Calculated properties

| crystal | symmetry | case | method | remark | static dielectric constant ε0 | expt. |
|---|---|---|---|---|---|---|
| SnSiO4 | Cmmm | -1% biaxial strain in the (001) plane | DFT (PBE) | - | 14.3 | - |
| CdI2-type NiO2 | - | (0001) biaxial strain, ε = +1.5% | PBE+D3(BJ) | doubtful | 16.9 | - |
| InScN2 | R-3m, rhombohedral | under uniaxial strain of -2.25% in the [0001] direction | DFT (PBEsol) | - | 40.7 | - |
| Mg2SSe | P-4m2, tetragonal | +1% uniaxial deformation along [110], cell otherwise fixed | DFT (PBEsol) | - | 7.0 | - |
| Al2PAs | Pmn21, orthorhombic | - | DFT-LDA | doubtful | 11.0 | - |
| BAlP2 | R3m, rhombohedral | - | DFT (PBEsol) | - | 11.1 | - |
| B1 KI | - | under uniaxial strain of -1.5% in the [110] direction | DFT (PBEsol) | - | 5.4 | unstrained KI (Fm-3m): static permittivity 5 (298 K, at 94 GHz) |
| bromellite (BeO) | - | under uniaxial strain of +0.8% in the [0001] direction | DFT (PBEsol) | - | 7.1 | unstrained BeO (wurtzite, P63mc): static permittivity 6.5 (293 K, at 1 MHz) |